| formula | system | functional | remark | result |
|---|---|---|---|---|
| bare Ru(0001) | reaction BuPO3H2 → C4H10O3P* + H* (by C-H scission; BuPO3H2 = butylphosphonic acid), 1.01 nm² cell, gas at 10 Pa | transition-state theory on optB88-vdW//r2SCAN+rVV10 | r2SCAN+rVV10 missed its lab check on sticking probabilities; crowded by its periodic images; with estimated vibrations | log10[k(250 °C)/s⁻¹] for the adsorbed precursor state reacting 5.9 |
| Si(111) with one F on each top Si atom | etch step (*Si)3SiF + FNO(g) → (*Si)2SiF2 + *Si(NO) (FNO breaking the Si-Si back bond), 1.15 nm² cell | RPBE//r2SCAN+rVV10 | r2SCAN+rVV10 missed its lab check on barriers; a lower path may exist; a structure isn't fully relaxed; the path was followed in a higher electronic state | energy of the transition state relative to the isolated reactants 0.32 eV |
| half-monolayer (2×1) phase of O in triply coordinated sites on Mo(110) | F atom (bonded to C; one of 6 alike) of intact adsorbed hexafluoroacetylacetone (enol), coverage 0.89 per nm² | r2SCAN ΔSCF on r2SCAN+rVV10 geometries | its lab check passed, but had no case like this; at best metastable, as a reacted form is lower | F 1s binding energy (referenced to the Fermi level, calibrated to one measured line) 687.46 eV |
| P at the coincidence interface of Cu(111) with Ta-terminated trigonal Ta2N(0001) | one solute atom per 0.72 nm², matched at 13:9 surface cells, rotated by 13.9°, Ta2N strained by -1.2% and -1.2% | RPBE | the same calculation in r2SCAN missed its lab check; an idealized interface, with no sites tried inside the Ta2N; the conductor would break within itself first | solute-induced change in the work of separation per solute atom in the Rice-Wang model, solute on the Cu side after fracture (negative = embrittling) 0.10 eV |